Relaxed structures from a DFT study of In on Si's site at the Si core of the Frank partial of vacancy type in SiC (P63mc)

They can include metastable forms and reference structures, such as a clean host or a free molecule. Learned potentials proposed many of the starting structures, and made any amorphous part.

The defect in the perfect supercell (C384InSi383, charge +2, net moment 1 μB), relaxed in r2SCAN:
768
Lattice="15.992 -20.1532 0 15.992 20.1532 0 0 0 12.3107" pbc="T T T"
C 15.995 -18.026 0.003
C 17.793 -15.697 -0.001
Si 15.993 -15.106 -0.001
C 10.66 -13.224 0
C 15.993 -13.217 0
C 21.324 -13.225 0
Si 14.214 -12.587 -0.001
Si 19.547 -12.588 -0.001
C 8.884 -10.701 0
C 14.215 -10.694 0
C 19.547 -10.696 0
Si 10.661 -10.074 0.001
Si 15.993 -10.071 0.001
Si 21.324 -10.075 0.001
C 10.662 -8.187 -0.001
C 15.992 -8.184 0
C 21.323 -8.188 0
Si 7.11 -7.561 0
Si 12.439 -7.556 0
Si 17.77 -7.555 0.001
Si 23.099 -7.558 0.001
C 12.439 -5.662 -0.001
C 17.769 -5.661 0
C 23.099 -5.664 0
Si 15.992 -5.037 -0.001
Si 21.322 -5.039 0
Si 26.652 -5.044 0
C 10.664 -3.151 -0.001
C 21.321 -3.151 0.001
C 26.65 -3.154 0.001
C 15.992 -3.15 0
Si 14.216 -2.519 -0.001
Si 19.544 -2.519 0
Si 24.872 -2.521 0
C 29.975 -0.715 0.006
C 14.216 -0.625 0
C 19.544 -0.626 0
C 24.866 -0.627 0.001
Si 10.666 -0.001 0
Si 15.992 -0.001 0.001
Si 21.32 -0.001 0.001
Si 26.642 -0.001 0.003
C 10.663 1.887 -0.001
C 15.992 1.886 0
C 21.321 1.887 0
C 26.651 1.887 0.001
Si 7.111 2.52 -0.001
Si 12.44 2.518 0
Si 17.769 2.518 0.001
Si 23.098 2.519 0.001
Si 28.429 2.524 0.002
C 7.11 4.413 -0.001
C 12.439 4.412 -0.001
C 17.769 4.411 0
C 23.099 4.412 0
C 28.431 4.42 0
Si 15.992 5.035 -0.001
Si 21.322 5.036 -0.001
Si 26.653 5.041 -0.001
C 10.662 6.924 0
C 15.992 6.923 0
C 21.323 6.924 0
Si 8.885 7.556 -0.001
Si 14.215 7.553 -0.001
Si 19.546 7.554 -0.001
Si 24.875 7.558 -0.001
C 8.884 9.45 0
C 14.215 9.447 0
C 19.547 9.447 0
Si 10.661 10.072 0.001
Si 15.993 10.069 0.001
Si 21.324 10.07 0.001
C 10.66 11.96 0
C 15.992 11.956 0
C 21.326 11.957 -0.001
Si 12.436 12.587 0.001
Si 17.769 12.587 0
C 12.435 14.48 0
Si 14.17 17.604 0.002
Si 15.096 -17.581 1.548
Si 13.32 -15.096 1.542
Si 18.665 -15.096 1.54
C 13.322 -13.213 1.54
C 18.661 -13.213 1.543
Si 11.546 -12.588 1.538
Si 16.882 -12.586 1.539
C 11.548 -10.696 1.539
C 16.881 -10.694 1.539
C 22.211 -10.701 1.539
Si 7.997 -10.079 1.54
Si 13.326 -10.073 1.54
Si 18.659 -10.073 1.54
C 7.998 -8.191 1.538
C 13.327 -8.186 1.539
C 18.658 -8.185 1.539
C 23.987 -8.19 1.539
Si 9.774 -7.558 1.539
Si 15.104 -7.555 1.54
Si 20.435 -7.556 1.54
Si 25.764 -7.561 1.54
C 9.775 -5.664 1.538
C 15.104 -5.661 1.538
C 20.434 -5.662 1.539
C 25.763 -5.667 1.54
Si 7.999 -5.041 1.537
Si 13.327 -5.038 1.538
Si 18.657 -5.038 1.538
Si 23.986 -5.041 1.539
C 2.684 -3.178 1.539
C 8.001 -3.153 1.538
C 13.328 -3.15 1.538
C 18.657 -3.15 1.539
C 23.985 -3.152 1.54
Si 6.224 -2.522 1.537
Si 11.552 -2.519 1.537
Si 16.88 -2.519 1.538
Si 22.208 -2.52 1.539
Si 27.531 -2.525 1.545
C 6.227 -0.627 1.537
C 11.552 -0.626 1.538
C 16.88 -0.625 1.539
C 22.206 -0.626 1.54
Si 8.004 -0.001 1.537
Si 13.329 -0.001 1.539
Si 18.656 -0.001 1.54
Si 23.982 -0.001 1.542
C 2.667 1.892 1.536
C 7.999 1.887 1.537
C 13.328 1.886 1.538
C 18.657 1.886 1.539
C 23.986 1.887 1.54
C 29.318 1.89 1.54
Si 4.447 2.524 1.539
Si 9.776 2.519 1.538
Si 15.105 2.518 1.539
Si 20.433 2.518 1.54
Si 25.762 2.52 1.541
C 4.447 4.417 1.54
C 9.774 4.412 1.538
C 15.104 4.411 1.538
C 20.434 4.412 1.539
C 25.764 4.414 1.539
Si 7.997 5.038 1.537
Si 13.327 5.036 1.538
Si 18.657 5.036 1.538
Si 23.987 5.038 1.538
C 7.997 6.925 1.538
C 13.327 6.923 1.539
C 18.658 6.923 1.539
C 23.988 6.925 1.539
Si 6.22 7.559 1.538
Si 11.55 7.555 1.538
Si 16.881 7.553 1.538
Si 22.211 7.555 1.538
C 11.549 9.448 1.539
C 16.881 9.447 1.539
C 22.212 9.449 1.539
Si 7.996 10.075 1.54
Si 13.327 10.07 1.54
Si 18.659 10.07 1.539
C 13.326 11.958 1.539
C 18.659 11.958 1.538
Si 15.104 12.587 1.538
Si 20.439 12.586 1.539
C 15.102 14.481 1.538
C 20.442 14.479 1.537
Si 13.321 15.095 1.544
Si 18.665 15.095 1.537
C 15.092 -15.697 1.558
C 29.305 -3.179 1.554
C 27.501 -0.629 1.56
Si 2.703 0.002 1.555
Si 29.275 -0.003 1.554
Si 16.901 17.598 1.572
C 1.008 -0.716 1.742
Si 15.987 -20.15 3.11
C 15.99 -18.261 3.076
Si 17.769 -17.628 3.076
C 17.768 -15.732 3.075
Si 15.991 -15.095 3.083
C 10.66 -13.225 3.078
C 15.995 -13.212 3.082
C 21.324 -13.225 3.078
Si 14.215 -12.588 3.078
Si 19.548 -12.588 3.08
C 8.885 -10.702 3.078
C 14.215 -10.695 3.078
C 19.547 -10.696 3.08
Si 10.661 -10.075 3.079
Si 15.993 -10.072 3.079
Si 21.324 -10.075 3.079
C 10.662 -8.188 3.078
C 15.992 -8.185 3.078
C 21.323 -8.188 3.078
Si 7.11 -7.561 3.078
Si 12.439 -7.556 3.078
Si 17.769 -7.555 3.079
Si 23.099 -7.558 3.079
C 7.111 -5.666 3.077
C 12.439 -5.662 3.077
C 17.769 -5.661 3.078
C 23.098 -5.664 3.078
Si 5.334 -5.046 3.076
Si 10.663 -5.039 3.076
Si 15.992 -5.037 3.077
Si 21.321 -5.039 3.077
Si 26.65 -5.046 3.079
C 5.339 -3.156 3.077
C 10.664 -3.151 3.077
C 21.321 -3.151 3.078
C 26.646 -3.157 3.083
C 15.992 -3.15 3.077
Si 3.563 -2.527 3.079
Si 8.888 -2.52 3.076
Si 14.216 -2.519 3.076
Si 19.544 -2.519 3.077
Si 24.87 -2.522 3.08
C 3.588 -0.63 3.095
C 8.889 -0.626 3.076
C 14.216 -0.625 3.077
C 19.544 -0.625 3.078
C 24.861 -0.627 3.084
C 30.202 -0.634 3.079
Si 5.355 0.003 3.081
Si 10.666 -0.001 3.077
Si 15.993 -0.001 3.078
Si 21.319 -0.001 3.079
Si 26.633 0.002 3.093
C 5.337 1.889 3.077
C 10.663 1.887 3.076
C 15.992 1.886 3.077
C 21.321 1.887 3.078
C 26.648 1.889 3.081
Si 7.114 2.522 3.077
Si 12.441 2.519 3.077
Si 17.769 2.518 3.078
Si 23.097 2.519 3.079
Si 28.426 2.523 3.079
C 7.111 4.414 3.077
C 12.439 4.412 3.077
C 17.769 4.411 3.077
C 23.099 4.413 3.078
C 28.426 4.417 3.079
Si 5.333 5.04 3.077
Si 10.662 5.037 3.076
Si 15.992 5.035 3.076
Si 21.322 5.037 3.077
Si 26.65 5.041 3.078
C 10.662 6.924 3.077
C 15.992 6.922 3.078
C 21.323 6.924 3.078
Si 8.885 7.556 3.077
Si 14.215 7.553 3.077
Si 19.546 7.554 3.077
Si 24.875 7.558 3.077
C 8.884 9.45 3.078
C 14.215 9.447 3.078
C 19.547 9.448 3.078
Si 10.661 10.071 3.079
Si 15.993 10.069 3.078
Si 21.324 10.072 3.079
C 10.659 11.959 3.078
C 15.992 11.957 3.078
C 21.325 11.96 3.078
Si 12.436 12.586 3.081
Si 17.77 12.586 3.079
C 12.433 14.477 3.083
C 17.77 14.48 3.077
Si 15.988 15.094 3.082
C 15.984 16.974 3.091
Si 14.211 17.62 3.079
Si 15.101 -17.627 4.617
C 15.103 -15.734 4.618
Si 13.325 -15.111 4.616
Si 18.658 -15.111 4.615
C 13.327 -13.224 4.617
C 18.659 -13.223 4.617
Si 11.549 -12.593 4.616
Si 16.883 -12.587 4.618
C 11.55 -10.7 4.617
C 16.882 -10.694 4.618
C 22.212 -10.701 4.617
Si 7.997 -10.079 4.617
Si 13.327 -10.074 4.618
Si 18.659 -10.072 4.619
C 7.997 -8.19 4.616
C 13.327 -8.186 4.616
C 18.657 -8.185 4.617
C 23.987 -8.191 4.617
Si 9.774 -7.558 4.617
Si 15.104 -7.555 4.617
Si 20.434 -7.556 4.617
Si 25.764 -7.562 4.618
C 9.775 -5.664 4.616
C 15.104 -5.661 4.616
C 20.433 -5.662 4.617
C 25.762 -5.668 4.618
Si 7.999 -5.041 4.615
Si 13.327 -5.038 4.615
Si 18.657 -5.038 4.616
Si 23.985 -5.042 4.617
C 2.667 -3.155 4.615
C 8.001 -3.153 4.616
C 13.328 -3.15 4.616
C 18.657 -3.15 4.617
C 23.984 -3.153 4.619
C 29.314 -3.158 4.62
Si 6.225 -2.522 4.616
Si 11.552 -2.519 4.615
Si 16.88 -2.519 4.616
Si 22.207 -2.52 4.617
Si 27.536 -2.523 4.618
C 0.892 -0.632 4.642
C 6.233 -0.628 4.619
C 11.553 -0.626 4.615
C 16.88 -0.625 4.616
C 22.205 -0.626 4.619
C 27.535 -0.628 4.62
Si 2.672 0.001 4.618
Si 8.008 0 4.617
Si 13.329 -0.001 4.616
Si 18.656 -0.001 4.617
Si 23.979 0 4.622
Si 29.311 -0.001 4.619
C 2.666 1.888 4.614
C 8 1.887 4.615
C 13.328 1.887 4.616
C 18.657 1.887 4.616
C 23.985 1.888 4.618
C 29.317 1.888 4.617
Si 4.446 2.521 4.616
Si 9.777 2.519 4.616
Si 15.105 2.518 4.617
Si 20.433 2.519 4.617
Si 25.761 2.522 4.62
C 4.443 4.414 4.615
C 9.775 4.412 4.616
C 15.104 4.411 4.616
C 20.434 4.412 4.616
C 25.762 4.415 4.618
Si 7.998 5.038 4.615
Si 13.327 5.036 4.615
Si 18.657 5.036 4.615
Si 23.986 5.038 4.616
C 7.997 6.925 4.617
C 13.327 6.923 4.616
C 18.657 6.923 4.616
C 23.988 6.926 4.617
Si 6.22 7.559 4.616
Si 11.55 7.554 4.615
Si 16.881 7.553 4.615
Si 22.211 7.556 4.616
C 11.549 9.447 4.617
C 16.881 9.447 4.616
C 22.212 9.449 4.617
Si 7.996 10.075 4.618
Si 13.327 10.069 4.618
Si 18.659 10.071 4.617
C 13.325 11.955 4.618
C 18.659 11.959 4.617
Si 15.102 12.584 4.619
Si 20.436 12.591 4.617
C 15.099 14.476 4.62
C 20.436 14.486 4.615
Si 13.323 15.105 4.618
Si 18.658 15.107 4.615
Si 16.88 17.625 4.62
C 15.99 -18.263 6.155
Si 17.77 -17.632 6.155
C 17.77 -15.738 6.154
Si 15.993 -15.11 6.155
C 10.661 -13.226 6.156
C 15.994 -13.222 6.155
C 21.324 -13.226 6.155
Si 14.216 -12.592 6.155
Si 19.547 -12.592 6.154
C 8.885 -10.702 6.155
C 14.216 -10.698 6.156
C 19.547 -10.699 6.156
Si 10.662 -10.076 6.156
Si 15.993 -10.072 6.156
Si 21.324 -10.076 6.156
C 10.662 -8.188 6.155
C 15.992 -8.185 6.155
C 21.322 -8.188 6.155
Si 7.109 -7.56 6.155
Si 12.439 -7.556 6.156
Si 17.769 -7.554 6.156
Si 23.099 -7.559 6.156
C 7.11 -5.665 6.154
C 12.44 -5.662 6.155
C 17.769 -5.661 6.155
C 23.097 -5.665 6.156
Si 5.333 -5.043 6.153
Si 10.663 -5.039 6.154
Si 15.992 -5.037 6.154
Si 21.321 -5.039 6.155
Si 26.65 -5.044 6.155
C 5.334 -3.153 6.154
C 10.665 -3.151 6.154
C 21.32 -3.151 6.156
C 26.649 -3.155 6.157
C 15.992 -3.15 6.155
Si 3.558 -2.523 6.153
Si 8.889 -2.521 6.153
Si 14.216 -2.519 6.154
Si 19.543 -2.519 6.155
Si 24.872 -2.521 6.156
C 3.563 -0.628 6.153
C 8.893 -0.627 6.153
C 14.216 -0.625 6.155
C 19.543 -0.626 6.156
C 24.872 -0.626 6.157
C 30.202 -0.628 6.157
Si 5.341 0 6.154
Si 10.669 0 6.155
Si 15.992 -0.001 6.156
Si 21.317 0 6.157
Si 26.648 -0.001 6.158
Si 31.973 0.006 6.156
C 5.334 1.887 6.154
C 10.664 1.887 6.154
C 15.992 1.886 6.155
C 21.32 1.887 6.156
C 26.651 1.888 6.156
Si 7.112 2.52 6.155
Si 12.441 2.519 6.155
Si 17.769 2.518 6.156
Si 23.096 2.52 6.157
Si 28.428 2.521 6.157
C 7.109 4.413 6.154
C 12.44 4.412 6.155
C 17.769 4.411 6.155
C 23.098 4.413 6.155
C 28.429 4.415 6.156
Si 5.332 5.039 6.154
Si 10.663 5.037 6.154
Si 15.992 5.035 6.154
Si 21.321 5.037 6.155
Si 26.652 5.04 6.155
C 10.662 6.924 6.155
C 15.992 6.922 6.155
C 21.323 6.924 6.155
Si 8.885 7.556 6.154
Si 14.215 7.553 6.154
Si 19.546 7.554 6.154
Si 24.876 7.557 6.155
C 8.884 9.45 6.156
C 14.216 9.446 6.155
C 19.547 9.448 6.155
Si 10.661 10.072 6.156
Si 15.993 10.068 6.156
Si 21.324 10.073 6.156
C 10.66 11.96 6.156
C 15.993 11.956 6.155
C 21.324 11.961 6.155
Si 12.437 12.588 6.156
Si 17.77 12.589 6.155
C 12.434 14.483 6.156
C 17.769 14.484 6.154
Si 15.99 15.103 6.154
C 15.988 16.992 6.155
Si 14.212 17.628 6.156
Si 15.103 -17.628 7.696
C 15.103 -15.735 7.692
Si 13.325 -15.111 7.693
Si 18.658 -15.111 7.693
C 13.327 -13.224 7.694
C 18.659 -13.223 7.693
Si 11.549 -12.593 7.694
Si 16.883 -12.587 7.691
C 11.55 -10.7 7.694
C 16.882 -10.695 7.693
C 22.212 -10.701 7.694
Si 7.997 -10.079 7.695
Si 13.327 -10.074 7.695
Si 18.659 -10.072 7.694
C 7.997 -8.191 7.693
C 13.327 -8.186 7.694
C 18.657 -8.185 7.694
C 23.987 -8.191 7.694
Si 9.774 -7.558 7.694
Si 15.104 -7.555 7.695
Si 20.434 -7.556 7.695
Si 25.764 -7.562 7.695
C 9.775 -5.664 7.693
C 15.104 -5.661 7.694
C 20.433 -5.662 7.694
C 25.762 -5.668 7.694
Si 7.999 -5.041 7.692
Si 13.327 -5.038 7.693
Si 18.657 -5.038 7.693
Si 23.985 -5.041 7.693
C 2.668 -3.155 7.693
C 8.002 -3.153 7.692
C 13.328 -3.15 7.694
C 18.657 -3.15 7.695
C 23.984 -3.153 7.694
C 29.315 -3.158 7.693
Si 6.226 -2.522 7.69
Si 11.552 -2.519 7.693
Si 16.88 -2.519 7.693
Si 22.207 -2.52 7.694
Si 27.537 -2.523 7.694
C 0.893 -0.631 7.665
C 6.235 -0.628 7.686
C 11.553 -0.626 7.694
C 16.88 -0.625 7.694
C 22.205 -0.626 7.694
C 27.536 -0.628 7.694
Si 2.673 0 7.689
Si 8.008 0 7.691
Si 13.329 -0.001 7.694
Si 18.656 -0.001 7.695
Si 23.98 0 7.692
Si 29.313 -0.002 7.696
C 2.667 1.888 7.693
C 8 1.887 7.692
C 13.328 1.887 7.694
C 18.657 1.887 7.694
C 23.985 1.888 7.694
C 29.317 1.888 7.696
Si 4.446 2.52 7.693
Si 9.777 2.52 7.694
Si 15.105 2.518 7.695
Si 20.433 2.519 7.695
Si 25.761 2.522 7.694
C 4.444 4.414 7.693
C 9.775 4.413 7.693
C 15.104 4.411 7.694
C 20.434 4.412 7.694
C 25.763 4.415 7.694
Si 7.998 5.038 7.692
Si 13.327 5.036 7.693
Si 18.657 5.036 7.693
Si 23.986 5.038 7.693
C 7.997 6.925 7.694
C 13.327 6.923 7.694
C 18.658 6.923 7.694
C 23.988 6.926 7.694
Si 6.22 7.559 7.693
Si 11.55 7.554 7.693
Si 16.881 7.553 7.693
Si 22.211 7.556 7.693
C 11.549 9.447 7.694
C 16.881 9.447 7.694
C 22.212 9.449 7.693
Si 7.996 10.075 7.695
Si 13.327 10.069 7.695
Si 18.659 10.071 7.695
C 13.325 11.955 7.693
C 18.659 11.958 7.693
Si 15.102 12.584 7.693
Si 20.436 12.591 7.694
C 15.099 14.476 7.69
C 20.436 14.486 7.693
Si 13.323 15.105 7.692
Si 18.658 15.107 7.693
Si 16.881 17.626 7.688
C 15.992 -18.263 9.235
Si 17.77 -17.628 9.233
C 17.769 -15.732 9.234
Si 15.992 -15.096 9.226
C 10.66 -13.225 9.233
C 15.995 -13.213 9.229
C 21.324 -13.225 9.232
Si 14.215 -12.588 9.232
Si 19.548 -12.588 9.229
C 8.885 -10.702 9.233
C 14.215 -10.696 9.233
C 19.547 -10.696 9.232
Si 10.661 -10.075 9.233
Si 15.993 -10.072 9.233
Si 21.324 -10.075 9.233
C 10.662 -8.188 9.232
C 15.992 -8.185 9.233
C 21.323 -8.188 9.233
Si 7.11 -7.561 9.233
Si 12.439 -7.556 9.233
Si 17.769 -7.555 9.234
Si 23.099 -7.558 9.234
C 7.111 -5.667 9.231
C 12.44 -5.662 9.232
C 17.769 -5.661 9.233
C 23.098 -5.664 9.233
Si 5.335 -5.045 9.23
Si 10.663 -5.039 9.231
Si 15.992 -5.037 9.232
Si 21.321 -5.039 9.232
Si 26.65 -5.045 9.231
C 5.34 -3.157 9.23
C 10.664 -3.151 9.232
C 21.321 -3.151 9.233
C 26.647 -3.157 9.23
C 15.992 -3.15 9.233
Si 3.565 -2.525 9.227
Si 8.888 -2.52 9.231
Si 14.216 -2.519 9.232
Si 19.544 -2.519 9.233
Si 24.87 -2.522 9.232
C 3.594 -0.629 9.21
C 8.889 -0.626 9.232
C 14.216 -0.625 9.233
C 19.544 -0.625 9.233
C 24.863 -0.627 9.229
C 30.206 -0.634 9.235
Si 0.004 -0.002 9.202
Si 5.356 0.002 9.224
Si 10.666 -0.001 9.233
Si 15.992 -0.001 9.234
Si 21.319 -0.001 9.234
Si 26.634 0.002 9.223
C 5.337 1.888 9.23
C 10.663 1.887 9.232
C 15.992 1.886 9.233
C 21.321 1.887 9.233
C 26.649 1.888 9.232
Si 7.114 2.522 9.232
Si 12.441 2.519 9.233
Si 17.769 2.518 9.234
Si 23.097 2.519 9.234
Si 28.427 2.523 9.235
C 7.111 4.414 9.231
C 12.439 4.412 9.232
C 17.769 4.411 9.233
C 23.099 4.413 9.233
C 28.427 4.417 9.232
Si 5.334 5.04 9.23
Si 10.662 5.037 9.232
Si 15.992 5.035 9.232
Si 21.322 5.037 9.232
Si 26.651 5.04 9.232
C 10.662 6.924 9.233
C 15.992 6.922 9.233
C 21.323 6.924 9.233
Si 8.885 7.556 9.232
Si 14.215 7.553 9.232
Si 19.546 7.554 9.232
Si 24.875 7.558 9.232
C 8.884 9.45 9.233
C 14.215 9.447 9.233
C 19.547 9.448 9.233
Si 10.661 10.071 9.234
Si 15.993 10.069 9.234
Si 21.324 10.072 9.233
C 10.659 11.959 9.233
C 15.992 11.957 9.232
C 21.325 11.959 9.231
Si 12.436 12.586 9.232
Si 17.771 12.587 9.232
C 12.434 14.478 9.229
C 17.77 14.48 9.231
Si 15.989 15.095 9.226
C 15.986 16.975 9.219
Si 14.213 17.621 9.233
C 1.009 -0.715 10.576
Si 2.7 -0.003 10.743
Si 16.905 17.604 10.735
Si 15.098 -17.582 10.764
C 15.093 -15.698 10.753
Si 13.32 -15.097 10.767
Si 18.665 -15.096 10.767
C 13.322 -13.214 10.772
C 18.661 -13.213 10.767
Si 11.546 -12.589 10.771
Si 16.882 -12.586 10.771
C 11.548 -10.696 10.772
C 16.881 -10.694 10.772
C 22.211 -10.701 10.772
Si 7.997 -10.079 10.772
Si 13.326 -10.073 10.773
Si 18.659 -10.073 10.772
C 7.997 -8.191 10.771
C 13.327 -8.186 10.771
C 18.658 -8.186 10.772
C 23.987 -8.19 10.772
Si 9.774 -7.558 10.772
Si 15.104 -7.555 10.772
Si 20.435 -7.556 10.773
Si 25.764 -7.561 10.773
C 9.775 -5.664 10.771
C 15.104 -5.661 10.771
C 20.434 -5.662 10.772
C 25.763 -5.667 10.772
Si 7.999 -5.041 10.769
Si 13.327 -5.038 10.77
Si 18.657 -5.038 10.771
Si 23.986 -5.041 10.771
C 2.685 -3.178 10.768
C 8.001 -3.153 10.77
C 13.328 -3.15 10.771
C 18.657 -3.15 10.772
C 23.985 -3.152 10.772
C 29.307 -3.178 10.76
Si 6.225 -2.522 10.769
Si 11.552 -2.519 10.77
Si 16.88 -2.519 10.771
Si 22.208 -2.52 10.772
Si 27.532 -2.525 10.768
C 6.228 -0.627 10.769
C 11.552 -0.626 10.771
C 16.88 -0.625 10.772
C 22.207 -0.626 10.772
C 27.504 -0.629 10.756
Si 8.004 -0.001 10.771
Si 13.329 -0.001 10.772
Si 18.656 -0.001 10.773
Si 23.982 -0.001 10.772
Si 29.28 -0.003 10.761
C 2.667 1.89 10.771
C 7.999 1.887 10.77
C 13.328 1.886 10.771
C 18.657 1.886 10.772
C 23.986 1.887 10.772
C 29.319 1.89 10.773
Si 4.446 2.523 10.769
Si 9.776 2.519 10.772
Si 15.105 2.518 10.772
Si 20.433 2.519 10.773
Si 25.762 2.52 10.773
C 4.447 4.417 10.769
C 9.774 4.412 10.771
C 15.104 4.411 10.771
C 20.434 4.412 10.772
C 25.764 4.414 10.772
Si 7.998 5.038 10.77
Si 13.327 5.036 10.771
Si 18.657 5.036 10.771
Si 23.987 5.038 10.771
C 7.997 6.925 10.771
C 13.327 6.923 10.772
C 18.658 6.923 10.772
C 23.988 6.925 10.772
Si 6.22 7.559 10.77
Si 11.55 7.554 10.771
Si 16.881 7.553 10.771
Si 22.211 7.555 10.771
C 11.55 9.448 10.772
C 16.881 9.447 10.772
C 22.212 9.449 10.771
Si 7.996 10.075 10.773
Si 13.327 10.07 10.773
Si 18.659 10.07 10.773
C 13.326 11.958 10.771
C 18.659 11.958 10.771
Si 15.104 12.587 10.773
Si 20.439 12.587 10.772
C 15.102 14.481 10.771
C 20.442 14.478 10.77
Si 13.321 15.096 10.766
Si 18.666 15.096 10.769
In 15.984 -20.132 12.301
Si 17.781 -17.581 12.309
C 7.112 -5.667 12.309
Si 5.336 -5.046 12.308
Si 10.663 -5.039 12.309
C 5.338 -3.156 12.309
Si 3.559 -2.532 12.307
Si 8.888 -2.521 12.309
C 3.559 -0.634 12.307
C 8.889 -0.626 12.309
Si 5.339 -0.002 12.308
C 5.333 1.887 12.309
Si 5.333 5.041 12.309
Si 10.662 5.037 12.309
C 17.77 14.482 12.309
Si 15.992 15.111 12.309
C 15.991 17.016 12.309
